Calculated properties

compound & space group & theory & remark & ΔH$_f$ [eV/atom] \\
\hline
Ti$_2$Pt$_3$Se$_{10}$ & #164 & PBE & doubtful: it includes the strain energy of another functional's geometry & -0.64 \\